Within r²SCAN+rVV10 on rescaled r²SCAN geometries, N trapped at a vacancy of V in VSi2 (P6222) (N next to 4 Si) (remark: not checked against measurements) is found to have an interstitial N–vacancy binding energy without zero-point correction (positive = attractive) of 0.77 eV and an E<sub>b</sub>(N–vacancy) for interstitial N (positive = bound, incl. r²SCAN ZPE) of 0.80 eV.